Computed values

With r²SCAN, we obtain for Cs2Li2TiO4(0 0 1) [P-1] a surface energy of 0.37 J/m2. With r²SCAN, we obtain for Sc3PtCu2(11-20) [P-3m1] a surface energy of 1.41 J/m2. With r²SCAN, we obtain for Hf2Se3(0 0 1) [Cc] a surface energy of 0.70 J/m2. Calculations on the (011) surface of Sr2Al6O11 [Pnnm] with r2SCAN+rVV10 (remark: may be polar) yield a surface energy of 2.01 J/m2. With r²SCAN, we obtain for Mn3Co4Al(3 1 4) [I4/mmm] a surface energy of 2.56 J/m2. With r²SCAN, we obtain for Sr2TmBiO6(1 1 1) [P21/c] a surface energy of 1.27 J/m2. Calculations on Fe3Co7(2 0 1) [C2/m] with r2SCAN+rVV10 yield a surface energy of 3.04 J/m2. With r²SCAN, we obtain for Mg2Pd6P(2 1 1) [Immm] a surface energy of 1.35 J/m2. Calculations on MgNi2Sn2(0 1 1) [Pmmn] (no spin) with r²SCAN yield a surface energy of 1.03 J/m2. Calculations on the (100) surface of ZnV2O4 [Fd-3m] with r²SCAN yield a surface energy of 1.43 J/m2. With r²SCAN, we obtain for the (01-15) surface of Ti5Al2CN2 [R3m] a surface energy of 2.07 J/m2. Calculations on Na3PaO4(1 0 1) [I4/mmm] with r²SCAN yield a surface energy of 0.85 J/m2. Calculations on B33 ZrAl(0 0 1) with r2SCAN+rVV10 yield a surface energy of 2.00 J/m2. Calculations on TaGeSi(10-11) [P3212] with r²SCAN yield a surface energy of 1.82 J/m2. With r²SCAN, we obtain for the (110) surface of Ta4Ru [I4/m] a surface energy of 2.91 J/m2. With r2SCAN+rVV10, we obtain for Bi2SnTe4(0001) [R-3m] a surface energy of 0.14 J/m2. With r2SCAN+rVV10, we obtain for a (6 1 0)-oriented surface of mercury dichloride (HgCl2) [Pnma] a surface energy of 0.20 J/m2. With r²SCAN, we obtain for Heusler Ru2MnGa(3 3 1) a surface energy of 2.66 J/m2. With r²SCAN, we obtain for the (100) surface of Y2Mo3Ge4 [P21/c] a surface energy of 1.43 J/m2. Calculations on ilmenite nickel titanium oxide(10-17) [R-3] with r²SCAN yield a surface energy of 1.14 J/m2. Calculations on the (100) surface of Zn4Si2O7(OH)2·H2O [Imm2] with r2SCAN+rVV10 yield a surface energy of 0.86 J/m2. Calculations on SnGe3O8(02-21) [P3221] with r²SCAN yield a surface energy of 1.06 J/m2. With r2SCAN+rVV10, we obtain for the (010) surface of ZrTe5 [Cmcm] a surface energy of 0.14 J/m2. Calculations on the (107) surface of Mn2Fe3Al4 [I4/mmm] with r²SCAN yield a surface energy of 1.64 J/m2. With r2SCAN+rVV10, we obtain for MgGa2SiN4(1 0 1) [I-42m] a surface energy of 2.81 J/m2. Calculations on ZrSi2-type LuGe2(0 6 1) with r²SCAN yield a surface energy of 1.00 J/m2. With r²SCAN, we obtain for Tb3P2S(0 1 0) [Immm] a surface energy of 0.81 J/m2. With r2SCAN+rVV10, we obtain for TaVC(1 1 -1) [P2/m] a surface energy of 2.92 J/m2. With LDA, we obtain for Li3Sr3Ni4N4(0 0 1) [Immm] (no spin) a surface energy of 0.79 J/m2. With r²SCAN, we obtain for Th2Cu7Ga3(0 0 1) [P2/m] a surface energy of 1.36 J/m2. With r²SCAN, we obtain for Nb8In(1 1 0) [I4/mmm] a surface energy of 1.92 J/m2. Calculations on Mg2SnSiN4(1 1 2) [I-42m] with r²SCAN (remark: may be polar) yield a surface energy of 2.56 J/m2.